| Formula | Symmetry | System | Functional | Remark | ΔEf [eV] |
|---|---|---|---|---|---|
| Sn₃AgRh₄Sr₂ | P4̄m2, #115 | neutral Sn-on-Rh antisite defect (site 1 of 3), 30-atom supercell, referenced to the pure elements | SOGGA11 | doubtful: it includes the strain energy of another functional's geometry | 1.63 |
| CaSiF₆ (calcium fluosilicate) | Fm3̄m, #225 | neutral Ca vacancy, 32-atom supercell, referenced to the pure elements | r2SCAN | - | 15.61 |
| TaRuSi | Pnma | neutral Ru-on-Ta antisite, 24-atom cell, from the pure elements | r2SCAN+SOC | - | 0.86 |
| KNaLi2S2 | P4mm | neutral K-on-Na antisite, 24-atom cell, from the pure elements | AM05 | doubtful: it includes the strain energy of another functional's geometry | -0.23 |